First-principles data

r²SCAN predicts that In2GaNSb2 [P3m1] (+3% biaxial strain in the (11-20) plane) (remark: doubtful: the average over energy may be far from the value at the Fermi level itself, and can even change the other way) has a density of states within about 0.2 eV of the Fermi energy of 0.193 states/eV per atom. LAK gives NiPd3Zn4As4 [P-43m, no. 215] a density of states within about 0.4 eV of the Fermi energy of 0.311 states/eV per atom. r2SCAN+rVV10+SOC gives MgSnF6 [Fm-3m, no. 225] (remark: doubtful) a directionally averaged hole effective mass (harmonic mean) of 2.829 m_0. HSE predicts that In4AlPAs4 [Imm2] has a heat of formation of -0.40 eV atom⁻¹. OFR2 gives HfTaAl2 [P4/mmm, no. 123] a computed band gap of 0.00 eV. GGA-PBEsol gives NbZn2 [P6/mmm, no. 191] a density of states within about 0.2 eV of the Fermi energy of 0.373 states/eV per atom, a Fermi velocity averaged over the Fermi surface of 3.772 10⁵ m/s, a shear modulus (VRH average) of 98.85 GPa, a Young's modulus E in the Hill approximation of 243.4 GPa, a C11 of 280.0 GPa and a C12 of 85.40 GPa. PBEsol+DMFT predicts that Mn2FeSi [P4/mmm, no. 123] has a computed band gap of 0.00 eV. HSE predicts that BaPdHgIn [R3m, no. 160] has a lowest zone-centre optic mode frequency (negative when imaginary) of 46.89 1/cm.